Task: estimate the DSH result for N1 O2 Y1 Zr1 (I2_12_12_1).
Answer: calculated smallest direct gap 4.525 eV